| Compound | Space group | Case | observed | Method | Remark | Result |
|---|---|---|---|---|---|---|
| trigonal ZnHfN$_{2}$ (zinc hafnium nitride) | P3m1 | temperature: 600, carriers: electrons, doping: 19 | - | r2SCAN | - | ratio of the best axis's peak power factor with electrons at 600 K by AMSET to the worst axis's at that doping 7.6; peak figure of merit with electrons at 600 K for an assumed lattice 1.00; electrons' deformation potential 2.4 eV; electronic permittivity, as AMSET was given it 7.5; static permittivity, as AMSET was given it 33.9; polar phonon's effective energy 76 meV |
| orthorhombic AlSiCN | Pca2$_{1}$ | temperature: 300 | - | r2SCAN | - | lattice thermal conductivity in its best direction at 300 K by the Boltzmann equation in r2SCAN 250.04 W/(m K); mean lattice thermal conductivity with one isotope of each element at 300 K by the Boltzmann equation in r2SCAN 244.88 W/(m K); share of the heat-carrying phonons' scattering that is by four-phonon collisions at 300 K by the Boltzmann equation in r2SCAN 1.4 %; free path beyond which half of the heat is carried at 300 K by the Boltzmann equation in r2SCAN 469.6 nm; lattice thermal conductivity along a at 300 K by the Boltzmann equation in r2SCAN 250.04 W/(m K); lattice thermal conductivity along b at 300 K by the Boltzmann equation in r2SCAN 234.12 W/(m K) |
| cubic Sm-Rh-In compound Sm$_{4}$RhIn | F$\bar{4}$3m | - | - | anisotropic Eliashberg theory in PBEsol | - | superconducting temperature by anisotropic Eliashberg theory 0.4 K |
| cubic Ni$_{2}$InO$_{4}$ (nickel indium oxide) | Fd$\bar{3}$m | - | - | r2SCAN | - | least plasma energy over polarisations 1.72 eV; ratio of the second-greatest to the greatest of the three principal plasma energies 1; share of sunlight that a flat surface absorbs 75 %; transmittance of daylight through a film 10 nm thick 80 %; plasmonic quality −ε1/ε2 at 633 nm 0.00; reflectance at 633 nm 14 % |
| rhombohedral InSiS | R$\bar{3}$m | - | - | r²SCAN+rVV10 | - | net magnetic moment 0.00 μB/atom |
| 3R-CaGe2 | R-3m | - | - | r²SCAN, from the Fermi surface | - | mean plasma frequency 1.87 eV |
| LaCF | C2/m | - | - | r2SCAN | - | highest vibration at Γ, without the longitudinal shift 1478 cm⁻¹ |
| Hg2Ge2AsP3 | C2 | temperature: 300, mass of: Hg, mass: 112.4 | - | Boltzmann equation in r²SCAN, with Hg's mass set to 112.4 | without scattering by electrons | lattice thermal conductivity along b at 300 K by the Boltzmann equation in r2SCAN, with one element's mass changed 2.82 W/(m K); lattice thermal conductivity along c at 300 K by the Boltzmann equation in r2SCAN, with one element's mass changed 3.11 W/(m K) |
| cubic Sc-Ni-Al compound ScNi$_{2}$Al | Fm$\bar{3}$m | wavelength: 633, thickness: 10 | - | PBEsol, for the best-conducting or the mean polarisation | above a zero of ε1 at 1.79 eV that is too damped to count | energy of the lowest plasmon for the best-conducting or the mean polarisation 15.03 eV |
| monoclinic CaFeTeO$_{6}$ | C2 | - | - | r2SCAN | - | net magnetic moment 0.00 μB/atom |
| rhombohedral PbGe(BO$_{3}$)$_{2}$ | R$\bar{3}$ | - | - | r2SCAN | - | bulk modulus 136 GPa |
| mullite-type Bi$_{2}$Al$_{4}$O$_{9}$ | - | - | - | G0W0@r²SCAN, before the exciton | - | calculated band gap by G0W0, before the exciton 4.81 eV |
| cubic Mn$_{5}$PdS$_{8}$ (manganese palladium sulfide) | F$\bar{4}$3m | - | - | HSE06 | - | calculated band gap 0.00 eV |
| MgCr2V2Se8 | Imm2 | (001) surface | - | r2SCAN | may be polar | surface energy 0.33 J/m2 |
| CdSiP2 | I-42d | - | density 4 g/cm³ (chalcopyrite) | r2SCAN | - | density 3.97 g/cm³; energy above competing phases -114 meV/atom; cohesive energy 3.42 eV/atom |
| PrTc4Si2 | Cmmm | - | - | r2SCAN | 4f moments left out | net magnetic moment 0.00 μB/atom |
| SrLa2BeO5 | Pna21 | - | - | AMSET (on r²SCAN's bands) | - | mobility of electrons in the photodiode 2.8 cm²/(V s); mobility of holes in the photodiode 4.9 cm²/(V s) |
| cubic Sm$_{2}$Mn$_{2}$O$_{7}$ (samarium manganese oxide) | Fd$\bar{3}$m | - | - | r2SCAN | - | shear modulus 113 GPa; Young's modulus 285 GPa |
| SrSiO3 | P-1 | (001) surface | - | r2SCAN | - | ionization energy 6.00 eV |
| orthorhombic Ag-Au-Zn compound Ag$_{2}$Au$_{3}$Zn$_{3}$ | Immm | - | - | Meep, on r²SCAN | - | wire-grid extinction ratio at 193 nm 11.7 dB; wire-grid transmittance at 193 nm 23 % |
| tetragonal Pt-Ag compound PtAg$_{8}$ | I4/mmm | - | - | r2SCAN | - | volume 17.0 Å³/atom |
| foordite (SnNb$_{2}$O$_{6}$) | - | - | - | r2SCAN | - | bulk modulus 112 GPa |
| tetragonal ordered MgSe$_{0.5}$S$_{0.5}$ | P$\bar{4}$m2 | - | - | AMSET without the carriers' screening of phonons (r²SCAN's bands fitted to HSE06's, with spin-orbit coupling) | - | mobility of electrons at 900 K by AMSET 25 cm²/(V s); peak power factor with electrons at 900 K by AMSET 4.0 μW/(cm K²); Seebeck coefficient with 10¹⁹ electrons per cm³ at 900 K by AMSET -271 μV/K; peak figure of merit with electrons at 900 K for an assumed lattice 0.26; mobility of electrons at 900 K by AMSET along the second-best axis 24 cm²/(V s); rate at which polar phonons scatter electrons in the pure crystal at 900 K 237.2 per ps |
| triclinic BaY$_{2}$(SeO$_{3}$)$_{4}$ | P$\bar{1}$ | - | - | r²SCANh | - | static dielectric constant 12.0 |
| rhombohedral Li$_{2}$Ni$_{2}$Si (lithium nickel silicide) | R$\bar{3}$m | - | - | r2SCAN | - | bulk modulus 74 GPa |
| tetragonal CaMg$_{2}$UN$_{4}$ (calcium magnesium uranium nitride) | I4/mmm | - | - | r2SCAN | - | bulk modulus 149 GPa |
| wolframite-type InTaO$_{4}$ | - | - | - | r2SCAN | - | formation energy -2.63 eV/atom |
| chalcopyrite CuGaS$_{2}$ | - | - | - | perturbation theory (r²SCAN) | - | electronic permittivity, as AMSET was given it 7.4 |
| orthorhombic Ca-Ni-Pd compound Ca$_{2}$NiPd$_{2}$ | Immm | (013) facet, no spin | - | r2SCAN | - | work function 3.22 eV |
| powellite (CaMoO$_{4}$) | - | - | - | r²SCANh | - | net magnetic moment 0.00 μB/atom |
| monoclinic KScGe$_{2}$O$_{6}$ | C2/c | - | - | Boltzmann equation in the hybrid HSE06 | - | share of the lattice thermal conductivity that is tunnelling between modes at 300 K by the Boltzmann equation in HSE06 8.00 %; ratio of the best direction's lattice thermal conductivity to the worst's at 300 K by the Boltzmann equation in HSE06 1.22; lattice thermal conductivity in its worst direction at 300 K by the Boltzmann equation in HSE06 4.91 W/(m K); mean width of the phonons, as a share of their frequency, at 300 K by the Boltzmann equation in HSE06 1.60 %; mean lattice thermal conductivity in HSE06 at 300 K 5.32 W/(m K) |
| monoclinic Sc$_{6}$Se$_{2}$S$_{3}$ | C2/m | - | - | PBEsol | - | calculated band gap 0.00 eV |